First-principles data

Compound; Space group; System; Method; Result; measured
vacancy-ordered double perovskite Cs2TeCl6; Fm-3m; -; r²SCAN; "mass density 3.40 g/cm^3; energy above the lowest-energy combination of other phases -95 meV atom⁻¹; E_coh per atom 2.80 eV per atom"; density 3.49 g/cm³ (K2PtCl6 type, 298 K, pycnometry in toluene)
SrAlSiN3; Cc, monoclinic; -; r²SCAN; "mass density 4.18 g/cm^3; energy above the lowest-energy combination of other phases 5 meV atom⁻¹; E_coh per atom 5.54 eV per atom"; SrAlSiN3 (orthorhombic, Cmc21): density 4.145 g/cm³ (calculated from X-ray cell)
ikunolite (Bi4S3); -; -; r²SCAN+D4; "mass density 7.66 g/cm^3; energy above the lowest-energy combination of other phases 41 meV atom⁻¹; Fermi-level density of states 0.12 per eV per atom"; density 7.97 g/cm³ (ikunolite, natural mineral, about 8% of S replaced by Se, X-ray cell)
MnSn4; I4/mmm, tetragonal; spin polarization neglected; r²SCAN+rVV10; "mass density 7.67 g/cm^3; E_coh per atom 3.26 eV per atom; Fermi-level density of states 0.332 per eV per atom"; -
KGe2N3; Cmc2_1, orthorhombic; -; r²SCAN; "mass density 4.80 g/cm^3; energy above the lowest-energy combination of other phases -69 meV atom⁻¹; E_coh per atom 4.09 eV per atom"; -
AgCr2Se4; Fd-3m, cubic; -; r²SCAN; "mass density 5.77 g/cm^3; energy above the lowest-energy combination of other phases -22 meV atom⁻¹; E_coh per atom 3.50 eV per atom; Fermi-level density of states 0.39 per eV per atom"; -
Li3CuS2; Ibam, orthorhombic; -; rev-vdW-DF2; "mass density 2.57 g/cm^3; energy above the lowest-energy combination of other phases 2 meV atom⁻¹"; -
Co2Al9; P2_1/c, monoclinic; -; r²SCAN; "mass density 3.71 g/cm^3; energy above the lowest-energy combination of other phases -17 meV atom⁻¹; E_coh per atom 4.08 eV per atom; Fermi-level density of states 0.23 per eV per atom"; density 3.67 g/cm³ (monoclinic), cohesive energy 3.88 eV per atom (monoclinic, derived from measured formation enthalpy and elemental cohesive energies)
Sc2SiI2; R-3m, rhombohedral; -; r²SCAN; "mass density 4.23 g/cm^3; energy above the lowest-energy combination of other phases 20 meV atom⁻¹; E_coh per atom 4.20 eV per atom"; -
AgMg3Se4; I-42m, tetragonal; -; r²SCAN+rVV10; "mass density 3.96 g/cm^3; energy above the lowest-energy combination of other phases 149 meV atom⁻¹; E_coh per atom 3.41 eV per atom; Fermi-level density of states 0.63 per eV per atom"; -
Sn4SbSe7; P-3m1, trigonal; -; r²SCAN+rVV10; "mass density 6.02 g/cm^3; energy above the lowest-energy combination of other phases 40 meV atom⁻¹; E_coh per atom 3.35 eV per atom; Fermi-level density of states 0.49 per eV per atom"; -
Ti7Sn3O20; Cmmm, orthorhombic; -; r²SCAN; "mass density 5.13 g/cm^3; energy above the lowest-energy combination of other phases 37 meV atom⁻¹; E_coh per atom 6.14 eV per atom"; -